compound & system & functional & remark & result \\
\hline
gas-phase ligand exchange Co(Me-amd)2 + Zn(C2H5)2 → Co(Me-amd)(C2H5) + Zn(Me-amd)(C2H5) & Me-amd: N,N'-dimethylacetamidinate & ωB97X-D3(BJ) & a ground state's spin is unsure & Co-C distance (new bond in the first product) 1.98 Å; Co-C Mayer bond order (new bond in the first product) 0.99; Hirshfeld charge on the Co in the first product 0.41 e \\
transition structure for formation of CoCl(CO)$_{3}$ and BCl$_{2}$CH$_{2}$CHCH$_{2}$ via gas-phase ligand exchange of Co(CH$_{2}$CHCH$_{2}$)(CO)$_{3}$ with BCl$_{3}$ & step 1 of 2 on the singlet surface & ωB97X-D3(BJ) & - & Co-C distance (bond that the reaction breaks) 2.10 Å; Co-C Mayer bond order (bond that the reaction breaks) 1.16; B-Cl distance (bond that the reaction breaks) 1.91 Å; B-Cl Mayer bond order (bond that the reaction breaks) 0.95; Co-Cl distance (bond that the reaction forms) 3.18 Å; Co-Cl Mayer bond order (bond that the reaction forms) 0.17 \\